At the r2SCAN level, BaYCu2Ga2 (space group P-3m1) shows a volume per atom of 22.8 A^3/atom.